DFT results

1. cubic metallic rhodium [No. 225], Cu on Rh's site at the top of the slip by 1/6[11-2] on (111): r2SCAN (remark: not checked against measurements) segregation energy at the site closest to the fault plane (negative = bound) -0.115 eV, Δγ per 1% of sites (dilute random solution estimate) -5.2 mJ/m²
2. Al [Fm-3m], Os on Al's site at the top of the slip by 1/6[11-2] on (111): RPBE on r2SCAN geometries (remark: not checked against measurements) segregation energy at the site closest to the fault plane (negative = bound) 0.149 eV, E_seg at the most stable site near the fault, negative for binding -0.056 eV